Crystal; Symmetry; Theory; max. atomic moment [μ_B]; μ_0M [T]; FM stabilisation energy against the most favourable competing order [meV per magnetic atom]
La2FeS4; P-1; r²SCAN+rVV10; 3.28; 0.00; -169